First-principles data

DFT (PBE) predicts that Ti2SnPb3O9 [Pmm2, orthorhombic] ((010) plane strained biaxially by +1.2%) has a lattice constant a of 3.912 Å, a lattice constant b of 11.49 Å, a lattice constant c of 4.951 Å, a density of 7.314 g/cm³, a mean distance to the nearest neighbour of 2.026 Å and a shortest distance from Pb to its first shell of neighbours of 2.468 Å.
DFT (LDA) gives InGaAsSb [P3m1] a volume of 28.2 Å³/atom.
MACE-MPA-0 (machine-learned potential) gives L12 Ag3Mg ((001) plane strained biaxially by +1.5%) an energy relative to the unstrained cell of 1.266 meV/atom and a mean in-plane stress, positive in tension of 0.700 GPa.
DFT (LDA) predicts that rock-salt titanium mononitride (+1.5% [111] uniaxial strain) has a density of states within about 0.2 eV of the Fermi level of 0.427 states/eV per atom and a mean Fermi velocity of 6.961 10⁵ m/s.
PET-OMAD-S (machine-learned potential) gives TiSiO4 (titanium orthosilicate) [P-6m2, hexagonal] (remark: without LO-TO splitting) a highest zone-center phonon frequency of 1185 cm-1.
DFT (PBE) gives CdHg [R-3m, rhombohedral] a volume of 24.7 Å³/atom.
PET-OMAD-S (machine-learned potential) predicts that Mg2GaVP4 [I-4] (+2% biaxial strain in the (100) plane) has a lowest optical phonon at the zone centre (negative if imaginary) of 87.45 cm⁻¹.
DFT (PBE) predicts that SnHfO4 [Pmn2_1, orthorhombic] (pressure: 2 GPa) has a lattice constant a of 3.227 Å, a lattice constant b of 9.664 Å, a lattice constant c of 4.836 Å, a density of 7.955 g/cm³, a mean distance to the nearest neighbour of 2.082 Å and a mean distance from the Sn site to its 6 nearest neighbours of 2.083 Å.
SevenNet-0 (machine-learned potential) predicts that TiHfPb2O6 [Fm-3m, cubic] (-1.2% [110] uniaxial strain) has a volume of 13.4 Å³/atom.
DFT (r2SCAN) predicts that TiWSe4 [P-6m2, hexagonal] has a density of states within about 0.2 eV of the Fermi level of 0.230 states/eV per atom.
PBE+D3(BJ) predicts that Ga2In2S3Se [P3m1, trigonal] ((0001) plane strained biaxially by +1%) has a computed band gap of 0.67 eV.
MACE-MPA-0 (machine-learned potential) predicts that YSc2InN4 [I-4m2] has a lowest optical phonon at the zone centre (negative if imaginary) of 142.1 cm⁻¹.
DFT (PBE) gives CuNaH2O2 [Pccm, orthorhombic] a volume of 9.8 Å³/atom.
rigid-ion Morse (force field) gives Sn3GeO8 [Cmmm, orthorhombic] an energy relative to the Immm order of -8.212 meV/atom.
PET-OMat-S (machine-learned potential) gives NiPd [R-3m, rhombohedral] a volume of 13.3 Å³/atom.
PET-MAD-S 1.6 (machine-learned potential) gives Zn3HgMgSe5 [R3m, rhombohedral] a formation energy of -0.84 eV/atom.